In<sub>3</sub>N<sub>2</sub>Sb [P31m] by DFT (r2SCAN) => average DOS within approximately ±0.4 eV of the Fermi level 0.197 states/eV per atom
S<sub>3</sub>Se<sub>5</sub>Ti<sub>3</sub>Zr [Cm], pressurized to 4 GPa by rev-vdW-DF2 (remark: doubtful: the average over energy may be far from the value at the Fermi level itself, and can even change the other way) => average DOS within approximately ±0.4 eV of the Fermi level 0.314 states/eV per atom
Ba<sub>4</sub>BiO<sub>6</sub> [R-3c] by MS-PBEl => average DOS within approximately ±0.4 eV of the Fermi level 0.235 states/eV per atom
ordered Zn<sub>3</sub>Ga<sub>0.5</sub>Al<sub>0.5</sub> [Cmmm], atomic ordering with P4/mmm symmetry by TASK => average DOS within approximately ±0.4 eV of the Fermi level 0.255 states/eV per atom
ReTa<sub>4</sub>Te<sub>10</sub> [Cm], under biaxial strain of +1% in the (001) plane by HISS => average DOS within approximately ±0.4 eV of the Fermi level 0.315 states/eV per atom
Co<sub>3</sub>Mn<sub>2</sub>Pt<sub>3</sub>ReV<sub>3</sub> [P-1] by DFT (r2SCAN) (remark: doubtful) => average DOS within approximately ±0.4 eV of the Fermi level 0.706 states/eV per atom, spin polarization near E<sub>F</sub> -37.99 %, largest local spin magnetic moment μ<sub>spin</sub> 3.557 μ_B
Ba<sub>4</sub>O<sub>6</sub>Sb [R-3c] by DFT-PBEsol => average DOS within approximately ±0.4 eV of the Fermi level 0.222 states/eV per atom, VRH shear modulus G 34.89 GPa, Young's modulus E in the Hill approximation 91.28 GPa, stiffness matrix element C11 119.3 GPa, stiffness matrix element C12 57.68 GPa, stiffness matrix element C13 49.17 GPa
Mn<sub>4</sub>P<sub>3</sub> [C2/m], using the Mn<sub>4</sub>As<sub>3</sub> cell parameters by hybrid DFT (HSE06) => average DOS within approximately ±0.4 eV of the Fermi level 0.405 states/eV per atom, spin polarization near E<sub>F</sub> -11.95 %, largest local spin magnetic moment μ<sub>spin</sub> 3.826 μ_B